Simulation summary

Crystal  Symmetry  Method  Result
SrPdAgSn₂  No. 119  r2SCAN  electrons per atom (filled shells, Sn 5p) 3.2; band centre from the Fermi level (filled shells, Sn 5p) -2.57 eV
Mg₅Pt  No. 63  r2SCAN  volume 21.1 Å³/atom
Mg₃ZnV₈O₁₆  No. 5  r²SCAN+U  gap slope with pressure -7.4 meV/GPa; computed gap slope with log volume 1.33 eV; log moment slope with log volume 0.25; hydrostatic bulk modulus 179 GPa
NaInGe  No. 216  r2SCAN  interband ε2 (0.5 eV) 6.3; interband ε2 (0.75 eV) 8.5; interband ε2 (1 eV) 19; interband ε2 (1.25 eV) 26; interband ε2 (1.5 eV) 20; interband ε2 (2 eV) 13
NiAsO₃  No. 1  HSE06  computed least direct gap 4.37 eV
Fr₂ReI₆  No. 225  r²SCAN+rVV10  field gradient Vzz (Fr) 0.11 ×10²¹ V/m²; field gradient's asymmetry (Fr) 0.00; field gradient Vzz (I) 49.3 ×10²¹ V/m²; field gradient's asymmetry (I) 0.00; quadrupole coupling size (I) 821 MHz; highest NQR line (I) 246 MHz
Ti7Ni6  R-3m  r2SCAN  site moments (Ni) 0.11 μB
Sc4HfN5  Immm  r2SCAN  reflectance (450 nm) 24 %; reflectance (550 nm) 14 %; reflectance (633 nm) 5 %; reflectance (650 nm) 4 %
SrZnGaAl₂  No. 107  r2SCAN  permittivity at 633 nm (ε1) 12; permittivity at 633 nm (ε2) 28
TlCu₂MoCl₈  No. 2  HSE06  computed least direct gap 0.87 eV
V₄CrFe  No. 123  r2SCAN  mean interband ε2 from 800 to 2500 nm 49
Y8CoIn3  P63mc  r2SCAN  computed band gap 0.00 eV
C₁₄H₂₂CoN₄O₁₂  No. 2  r²SCAN+rVV10  nearest neighbours (H–O) 0.97 Å; nearest neighbours (N–H) 1.04 Å; nearest neighbours (H–C) 1.09 Å; nearest neighbours (C–O) 1.24 Å; nearest neighbours (N–C) 1.33 Å; nearest neighbours (Co–O) 2.02 Å
CaCu6As4  I4/mmm  r2SCAN  mean Bader basin volume (Ca) 13.6 Å³; mean Bader basin volume (Cu) 13.5 Å³; mean Bader basin volume (As) 21.0 Å³
Sr₂UNpO₆  No. 14  HSE06  sizes of the largest moments within atomic spheres (Np) 2.62 μB; sizes of the largest moments within atomic spheres (U) 1.67 μB
LaZr2Co2  I4/mmm  r2SCAN  largest spin moment within a sphere 0.57 μB